DFT results

HSE gives the F$_\text{O}$–F$_\text{O}$ complex in corundum (alumina) (charge +1, spin 1/2, about C2 symmetry, nucleus: O with 4 Al at 1.80 to 1.99 Å, 1.8 Å from the atom with the most spin, mean of 2 alike, the higher in isotropic coupling's size of 2 such) (remark: this charge is never the stable one) an oxygen-17 hyperfine interaction tensor eigenvalue closest to zero of -11.5 MHz, an intermediate-magnitude principal value of the ¹⁷O hyperfine tensor of -11.5 MHz, a ¹⁷O A-tensor eigenvalue of largest magnitude of -14.8 MHz and a core spin-polarisation contribution to A$_{iso}$(¹⁷O) of 0.42 MHz.
HSE predicts that the Li$_\text{Ga}$–Sn$_\text{Ga}$ complex in beta-gallium oxide (charge 0, spin 1/2, on the Ga site with 6 O at a mean 2.00 Å and the Ga site with 6 O at a mean 2.00 Å, about C1 symmetry, nucleus: O with 3 Ga at 1.84 to 1.96 Å, 2.98 Å from the atom with the most spin) has an oxygen-17 hyperfine interaction tensor eigenvalue closest to zero of -1.07 MHz, an intermediate-magnitude principal value of the ¹⁷O hyperfine tensor of -1.21 MHz, a ¹⁷O A-tensor eigenvalue of largest magnitude of -15.9 MHz and a core spin-polarisation contribution to A$_{iso}$(¹⁷O) of 3.90 MHz.
HSE gives the Cr$_\text{Hf}$ defect in ordered Hf$_{0.5}$Zr$_{0.5}$O$_{2}$ (Pc, monoclinic) (polar orthorhombic phase, Hf and Zr in alternate (001) planes, charge 0, spin 1, about C1 symmetry, nucleus: O with 1 Cr at 1.96 Å, 1 Hf at 2.03 Å and 1 Zr at 2.15 Å, 1.96 Å from the atom with the most spin) an oxygen-17 hyperfine interaction tensor eigenvalue closest to zero of 1.17 MHz, an intermediate-magnitude principal value of the ¹⁷O hyperfine tensor of -1.74 MHz, a ¹⁷O A-tensor eigenvalue of largest magnitude of 7.74 MHz and a core spin-polarisation contribution to A$_{iso}$(¹⁷O) of -0.04 MHz.
HSE gives As on Si's site next to Zr on Si's site in alpha-quartz SiO2 (P3221) (charge 0, spin 1/2, about C1 symmetry, nucleus: O with 1 Si at 1.63 Å and 1 As at 1.79 Å, 1.79 Å from the atom with the most spin) (remark: this charge is never the stable one) an oxygen-17 hyperfine interaction tensor eigenvalue closest to zero of -103 MHz, an intermediate-magnitude principal value of the ¹⁷O hyperfine tensor of -103 MHz, a ¹⁷O A-tensor eigenvalue of largest magnitude of -197 MHz and a core spin-polarisation contribution to A$_{iso}$(¹⁷O) of 24.2 MHz.